Calculated properties

Task: estimate the r2SCAN-L result for Hf2TiV6Mn3 (space group Immm) (remark: doubtful: it includes the strain energy of another functional's geometry).
Answer: excess enthalpy over a mechanical mixture of Immm TiV2Mn and Immm HfV2Mn 4.158 meV/atom